First-principles data

At the PET-OMat-S (machine-learned potential) level, Lu substituting for Th in ThPt2 [Fd-3m] (1 in 8) shows a substitution energy of -0.55 eV.
At the DFT-PBE level, a bismuth-for-tin substitution (next to 3 Si and 1 Sn) in ordered Sn₀.₂₅Ge₀.₃₇₅Si₀.₃₇₅ [#1] (1 in 8) (remark: doubtful) shows a substitution energy of 0.87 eV.
At the DFT-PBE level, a sulfur-for-nitrogen substitution (next to 3 Al and 1 Ga) in Ga₂AlN₃ [#156] (1 in 12) shows a substitution energy of 2.49 eV.
According to DFT-PBEsol, a manganese-for-nickel substitution in CoNi₃Si₈ [#221] (1 in 6) has a substitution energy of 0.33 eV.
At the AM05 level, an yttrium-for-zirconium substitution (site 1 of 2) in ordered Hf₀.₂₅Zr₀.₇₅O₂ [#38] (1 in 6) (remark: doubtful: it includes the strain energy of another functional's geometry) shows a substitution energy of 2.11 eV.
According to optB88-vdW, an iodine-for-tellurium substitution in Pt₂S₂SeTe [#6] (1 in 4) (remark: doubtful: it includes the strain energy of another functional's geometry) has a substitution energy of 0.16 eV.
At the DFT-PBEsol level, a niobium-for-molybdenum substitution (site 1 of 2) in δ3-molybdenum mononitride (1 in 16) shows a substitution energy of -1.19 eV.
According to DFT-r2SCAN, Re substituting for W in ZrWS3Se [P3m1] (1 in 4) (remark: doubtful: it includes the strain energy of another functional's geometry) has a substitution energy of 1.37 eV.
At the PET-OMAD-S (machine-learned potential) level, a gallium-for-niobium substitution in columbium carbide [#216] (1 in 16) shows a substitution energy of 1.70 eV.
According to LAK, an arsenic-for-carbon substitution in Li₂Fe₂CS [#99] (1 in 4) (remark: doubtful: it includes the strain energy of another functional's geometry) has a substitution energy of -1.45 eV.
At the DFT-PBE level, a platinum-for-palladium substitution in palladium diarsenide [#15] (1 in 18) (remark: doubtful: it includes the strain energy of another functional's geometry) shows a substitution energy of -0.20 eV.
According to SevenNet-l3i5 (machine-learned potential), Zn substituting for Li (site 2 of 2) in Li3PSe4 [I-42m] (1 in 12) has a substitution energy of 0.95 eV.
At the PET-OMat-S (machine-learned potential) level, a gallium-for-silicon substitution (site 2 of 2) in HfSnSi₂O₈ [#119] (1 in 6) shows a substitution energy of 4.91 eV.
At the DFT-PBE level, a tellurium-for-phosphorus substitution in Al₂NP [#160] (1 in 7) shows a substitution energy of 1.98 eV.
According to DFT-PBEsol, a zinc-for-aluminum substitution (site 2 of 2) in Li₉Al₄ [#2] (1 in 8) (remark: doubtful: it includes the strain energy of another functional's geometry) has a substitution energy of 0.27 eV.
According to DFT-r2SCAN, a mercury-for-aluminum substitution in vanadium aluminium carbide MAX phase (1 in 8) (remark: doubtful) has a substitution energy of 1.38 eV.
At the RPBE level, a nitrogen-for-oxygen substitution (site 2 of 2) in ordered Ge₀.₅Si₀.₅O₂ [#20] (1 in 16) (remark: doubtful: it includes the strain energy of another functional's geometry) shows a substitution energy of 4.79 eV.
According to PET-OMat-S (machine-learned potential), Ge substituting for Ga in GaAl3N4 [P3m1] (1 in 4) has a substitution energy of 1.28 eV.
According to DFT-PBE, a bismuth-for-yttrium substitution in sodium yttrium sulfide [#166] (1 in 7) has a substitution energy of 4.47 eV.
At the DFT-PBEsol level, an arsenic-for-sulfur substitution in Mg₃SSeTe [#44] (1 in 5) shows a substitution energy of 2.98 eV.
According to DFT-r2SCAN, an arsenic-for-carbon substitution (next to 4 Si) in ordered Si₀.₅Ge₀.₅C [#115] (1 in 16) has a substitution energy of 3.50 eV.
According to DFT-r2SCAN, a phosphorus-for-oxygen substitution in Li₈S₃O [#221] (1 in 4) (remark: doubtful: it includes the strain energy of another functional's geometry) has a substitution energy of 4.40 eV.
At the rev-vdW-DF2 level, Hf substituting for Ta (8-fold site) in Ta3Ru5B2 [P4/mbm] (1 in 12) (remark: doubtful: it includes the strain energy of another functional's geometry) shows a substitution energy of -0.41 eV.
According to MS2, an antimony-for-tantalum substitution in TaMoS₂Se₂ [#156] (1 in 4) (remark: doubtful: it includes the strain energy of another functional's geometry) has a substitution energy of 4.22 eV.
At the PET-OMat-S (machine-learned potential) level, Hf substituting for Sc (site 1 of 2) in Sc2InN3 [P-3m1] (1 in 12) shows a substitution energy of -0.29 eV.
According to DFT (LDA), an indium-for-molybdenum substitution (site 1 of 4) in MoSSe [#156] (1 in 12) (remark: doubtful: it includes the strain energy of another functional's geometry) has a substitution energy of 4.59 eV.
According to DFT-PBEsol, Ge substituting for In (site 2 of 2) in In2Ga3AlN6 [Cm] (1 in 6) has a substitution energy of 0.26 eV.
At the DFT (LDA) level, Bi substituting for Zn in ZnCdTe2 [P-4m2] (1 in 8) shows a substitution energy of 2.11 eV.
According to PET-OMAD-S (machine-learned potential), B substituting for C (site 2 of 2) in Zr4C3N [R-3m] (1 in 12) has a substitution energy of 1.28 eV.
According to DFT-PBE, a carbon-for-nitrogen substitution in zinc-blende gallium mononitride (1 in 16) has a substitution energy of 3.31 eV.
At the r2SCAN+D3(BJ)-ATM level, a tantalum-for-titanium substitution (site 3 of 3) in HfTi₃Si₃Ge [#6] (1 in 12) (remark: doubtful: it includes the strain energy of another functional's geometry) shows a substitution energy of 0.66 eV.
According to DFT-PBE, a cadmium-for-indium substitution (next to 3 As and 1 Sb) in In₂Ga₂As₃Sb [#6] (1 in 8) (remark: doubtful) has a substitution energy of 0.42 eV.